Simulation summary

Q: What does WC give for a neutral Na-site vacancy (V_Na) in NaLiAl2Se4 (sodium lithium aluminum selenide) (C222_1) (32-atom cell)?
A: The theoretical width of the largest electronic gap close to EF is 2.566 eV and the theoretical energy gap between occupied and unoccupied states is 0.000 eV.